- Mn₄VFeTi₂N₂ (I4/mmm, No. 139): GGA-PBEsol (remark: doubtful) DOS spin polarization near EF -28.46 %
- VCd (P2₁/m, No. 11): GGA-PBEsol DOS spin polarization near EF 4.32 %, largest atomic spin magnetic moment 0.179 μ_B